Simulation summary

compound  space group  case  method  result
SrPdBi intermetallic  Pnma  (210) surface plane  r2SCAN+rVV10  WF 3.73 eV
AuBO3  C2/c  -  r2SCAN+rVV10  magnetic moment per atom 0.00 μ_B/atom